DFT results

Within r2SCAN+rVV10 with independent particles and HSE06's gap, at long wavelengths, Hg3ZnS4 in P-43m (gap: HSE06, wavelength: 589, thickness: 500) is found to have a long-wave refractive index by independent particles of 2.75 and a long-wave birefringence by independent particles of 0.000.
Within r2SCAN+DMFT at 600 K, orthorhombic barium chromium fluoride (BaCrF5) in P212121, no. 19 is found to have a mean lasting moment of the Cr atoms by DMFT of 2.92 μB.
The (11-1) face of monoclinic hafnium zirconium carbide (HfZr2C2) in C2/c, no. 15 was studied in r2SCAN meta-GGA, where its surface energy equals 2.13 J/m2.
Within r2SCAN+Gutzwiller, orthorhombic Er-Co-Al compound ErCoAl in Amm2, no. 38 (remark: 4f moments left out) is found to have a mass enhancement by the Gutzwiller approximation of 1.11 and a root-mean-square local moment along one axis by the Gutzwiller approximation, on the most magnetic site of 1.37 μB.
Within r2SCAN meta-GGA, the (101) surface of Sr3AlO4F in I4/mcm is found to have an ionization potential of 4.98 eV.
orthorhombic Hg2CdTeSe2 in Cmc21, no. 36 was studied in r2SCAN+rVV10, where its formation energy equals -0.34 eV/atom.
Within r2SCAN meta-GGA, the (105) surface of YFe2Si2 in I4/mmm is found to have a work function of 3.70 eV.
Within derived from the RPA on formation and cohesion (on r2SCAN's orbitals), monoclinic lithium tin fluoride (LiSnF5) in C2/c, no. 15 is found to have a formation energy per F atom by the RPA of -3.86 eV.
aluminum antimonide (AlSb) was studied in the RPA on a second structure type (on r2SCAN's orbitals), where its relative energy of the rock-salt form by the RPA equals 278 meV per atom.
The (211) surface of dimorphite (As4S3) in Pnma was studied in r2SCAN+D4, where its surface energy equals 0.16 J/m2.
Within the RPA on the volume (on r2SCAN's orbitals), orthorhombic Ag2GeSeS2 in Cmc21, no. 36 is found to have a volume by the RPA of 23.29 Å³ per atom.
Within HSE06, with r2SCAN's spin-orbit correction, orthorhombic ScAsTe in Pnma, no. 62 (light: sun, lifetime: 10, gap: HSE06, bands: semilocal) is found to have a calculated band gap in the cell of 0.48 eV.